Calculated properties

wurtzite gallium nitride, complex formed by an Al substitutional on Ga and a Li substitutional on Ga (AlGa–LiGa), charge -1, spin 1/2, about C1 symmetry, nucleus: Ga with 4 N at 1.93 to 1.97 Å, 1.94 Å from the atom with the most spin; DFT-HSE06 (remark: the isotropic part lacks core polarization); isotropic ⁶⁹Ga hyperfine coupling a: -93.7 MHz; axial ⁶⁹Ga hyperfine coupling b (A∥ = a + 2b): -0.39 MHz